DFT results

crystal & symmetry & functional & equilibrium volume V0 from ML force field relaxation only (no DFT relaxation) [A^3/atom] & MLFF formation energy E_form of the MLFF-optimised structure without DFT re-optimisation [eV/atom] & energy relative to competing phases from a machine-learning potential, on a geometry optimized with the potential but not with DFT [meV atom⁻¹] \\
\hline
Y2PdTe2 & P-3m1 & a learned potential, on a structure that the potential relaxed and DFT didn't & 31.17 & -1.034 & 419 \\